First-principles data

vdW-DF-cx run on HfSnO4 in #115 finished: calculated Eg = 1.85 eV